O-site F dopant in a-InGaZnO<sub>4</sub> (270 K/ps quench), mean across sites by DFT (r2SCAN) (remark: a learned potential made the glass; not checked against measurements; a lower hop is often missed; one hop doesn't show how mobile it is) -> lowest F hopping barrier, q = +1 1.29 eV